Calculated properties

Within r2SCAN, PdHfGe in P-62m is found to have an ε<sub>2</sub> at 0.5 eV excluding the intraband (Drude) term of 36, an ε<sub>2</sub> at 0.75 eV excluding the intraband (Drude) term of 42, an ε<sub>2</sub> at 1 eV excluding the intraband (Drude) term of 31, an ε<sub>2</sub> at 1.25 eV excluding the intraband (Drude) term of 24, an ε<sub>2</sub> at 1.5 eV excluding the intraband (Drude) term of 22 and an ε<sub>2</sub> at 2 eV excluding the intraband (Drude) term of 16.

GaNiLi in P6<sub>3</sub>/mmc was studied in r2SCAN, where its ε<sub>2</sub> at 0.5 eV excluding the intraband (Drude) term equals 33, its ε<sub>2</sub> at 0.75 eV excluding the intraband (Drude) term equals 31, its ε<sub>2</sub> at 1 eV excluding the intraband (Drude) term equals 21, its ε<sub>2</sub> at 1.25 eV excluding the intraband (Drude) term equals 19, its ε<sub>2</sub> at 1.5 eV excluding the intraband (Drude) term equals 16 and its ε<sub>2</sub> at 2 eV excluding the intraband (Drude) term equals 9.4.